First-principles data

Q: What does HSE06 give for cubic perovskite KNiF3 [Pm-3m] (-3% biaxial strain in the (001) plane)?
A: The maximum local spin moment is 1.737 μ_B.
Experiment gives unstrained KNiF3 (perovskite, Pm-3m) an ordered moment of 2.2 μB (for Ni).

Q: What does rev-vdW-DF2 give for TaW3S7Se [P3m1] ((0001) in-plane biaxial strain of +3%)?
A: The near-Fermi-level density of states (DOS, window half-width ≈ 0.4 eV) is 0.184 states/eV per atom, the E_strain is 28.12 meV per atom and the average in-plane stress (σ_xx + σ_yy)/2 (tensile > 0) is 7.561 GPa.

Q: What does RPBE give for the Co-Pt-Al compound CoPtAl2 [P4/mmm]?
A: The magnetization M is 0.19 μ_B/atom.

Task: estimate the GGA-PBEsol result for ordered In0.2Ga0.8Sb [R3m].
Answer: volume per atom 29.8 Å3/atom

Task: estimate the GGA-PBEsol result for GaBSb2 [P-4m2].
Answer: mass per unit volume 5.916 g/cm^3, avg. NN distance r_NN 2.401 Å, lattice constant a 3.965 Å, cell parameter along the c axis 5.785 Å and average distance from the B site to its 4 nearest neighbors 2.342 Å

Q: What does GGA-PBEsol give for ordered Si0.5Ge0.5 [Pmma] ((010) in-plane biaxial strain of -2%)?
A: The lattice constant a is 3.849 Å, the unit-cell edge length b is 3.981 Å, the cell parameter along the c axis is 5.437 Å, the mass per unit volume is 4.016 g/cm^3, the avg. NN distance r_NN is 2.365 Å and the shortest bond length from Ge to its first coordination sphere is 2.395 Å.

Task: estimate the HSE06@PBE result for a free-standing 2D crystal of ordered W0.5Mo0.5Te2 (uniaxial ΔL/L_0 = +0.75% along the in-plane direction orthogonal to a shortest lattice vector).
Answer: E_vac − E_CBM 3.23 eV

Q: What does GGA-PBEsol give for BeZnSeTe [P3m1] ((0001) in-plane biaxial strain of -1.5%)?
A: The volume per atom is 21.8 Å3/atom.

Task: estimate the MACE-MPA-0 (machine-learned potential) result for VWO5 [I4mm] (at 9 GPa).
Answer: volume per atom 16.1 Å3/atom

Q: What does r²SCAN+SOC give for Th3Tl5 [Cmcm] (remark: doubtful: it includes the strain energy of another functional's geometry)?
A: The ΔE_f is -0.32 eV per atom.

Task: estimate the rev-vdW-DF2 result for WMo3S3Se5 [P3m1] (+2.4% biaxial strain in the (0001) plane) (remark: doubtful: the gap is so narrow that the bands may be inverted).
Answer: direction-averaged hole mass m_h (harmonic mean) 0.763 m_0

Task: estimate the GGA-PBE result for WVSiN [Pmm2] (remark: doubtful).
Answer: near-Fermi-level density of states (DOS, window half-width ≈ 0.2 eV) 0.576 states/eV per atom and Fermi velocity averaged over the Fermi surface 2.677 10⁵ m/s

Task: estimate the PBE+D3 result for Cd2SnMgO4 [P4mm] (at 5 GPa).
Answer: calculated lowest direct band-gap energy E_dir 1.014 eV

Q: What does GGA-PBEsol give for the barium strontium zirconium sulfide BaSrZr2S6 [P-6m2] (with the lattice vectors of BaSrTi2S6)?
A: The near-Fermi-level density of states (DOS, window half-width ≈ 0.2 eV) is 0.239 states/eV per atom.

Task: estimate the GGA-PBEsol result for TlInTe5 [I-4] (I-4 order with 33% unlike pairs).
Answer: mass per unit volume 6.796 g/cm^3, avg. NN distance r_NN 2.879 Å, lattice constant a 7.977 Å and cell parameter along the c axis 22.05 Å

Task: estimate the GGA-PBEsol result for TiAl3-type VPt3 (uniaxially strained by -3% along [110], zero transverse strain).
Answer: avg. NN distance r_NN 2.635 Å, shortest bond length from V to its first coordination sphere 2.635 Å and longest V bond length in the first coordination shell 2.722 Å